At the r²SCAN+rVV10//rev-vdW-DF2 level, the reaction Rh(acac)3(g) + 57/4 O2(g) → Rh(s) + 9 CO2(g) + 6 CO(g) + 21/2 H2O(g) (acac: acetylacetonate) (remark: this method missed its lab check, putting depositions too far uphill) shows an electronic reaction energy ΔEr of -50.09 eV, a reaction free energy at 200 °C with each gas at 1 bar of -57.62 eV, a reaction free energy at 300 °C with each gas at 1 bar of -59.13 eV and a reaction free energy at 400 °C with each gas at 1 bar of -60.64 eV.

At the RPBE//rev-vdW-DF2 level, the reaction MoOF4(g) + 2/9 (CH3)3CNH2(g) → Mo(s) + 7/9 CF2O(g) + 1/9 CO2(g) + 1/9 N2(g) + 22/9 HF(g) (remark: this method missed its lab check, putting depositions too far uphill) shows an electronic reaction energy ΔEr of 3.26 eV, a reaction free energy at 200 °C with each gas at 1 bar of 1.72 eV, a reaction free energy at 300 °C with each gas at 1 bar of 1.42 eV and a reaction free energy at 400 °C with each gas at 1 bar of 1.12 eV.

According to RPBE//rev-vdW-DF2, the reaction Ru(Me-amd)2(CO)2(g) + 2 H2(g) → Ru(s) + 2 CH3CHNCH3(g) + C2H2(g) + 2 CO(g) + 2 NH3(g) (Me-amd: N,N'-dimethylacetamidinate) (remark: this method missed its lab check, putting depositions too far uphill) has an electronic reaction energy ΔEr of 2.34 eV, a reaction free energy at 200 °C with each gas at 1 bar of -0.75 eV, a reaction free energy at 300 °C with each gas at 1 bar of -1.39 eV and a reaction free energy at 400 °C with each gas at 1 bar of -2.01 eV.

At the r²SCAN+rVV10//rev-vdW-DF2 level, the reaction 3 Mo(CO)6(g) + 2 Si2Cl6(g) → Mo3Si(s) + 3 SiCl4(g) + 18 CO(g) (remark: this method missed its lab check, putting depositions too far uphill) shows an electronic reaction energy ΔEr of 14.10 eV, a reaction free energy at 200 °C with each gas at 1 bar of 2.32 eV, a reaction free energy at 300 °C with each gas at 1 bar of 0.08 eV and a reaction free energy at 400 °C with each gas at 1 bar of -2.11 eV.